Calculated properties

breakdown of Co(CH2CHCH2)(CO)3 already adsorbed on Al/Co-terminated CoAl(110) into Co(CO)3* and CH2CHCH2*; rev-vdW-DF2 (remark: the program warned about an electronic state); dTS(Co-C), breaking bond 2.45 Å; magnitude of the imaginary frequency at the transition state in the rigid-slab approximation 54 cm⁻¹; Bader charge on the adsorbate in the transition state (net) -1.12 e; zero-point vibrational energy correction to the forward reaction barrier -0.08 eV
reaction CoCp(CO)2* → Co(CO)2* + (Cp)* on Si-terminated CoSi2(111); rev-vdW-DF2 (remark: DFT didn't follow the whole path); dTS(Co-C), breaking bond 2.05 Å; magnitude of the imaginary frequency at the transition state in the rigid-slab approximation 73 cm⁻¹; Bader charge on the adsorbate in the transition state (net) -0.75 e; zero-point vibrational energy correction to the forward reaction barrier -0.10 eV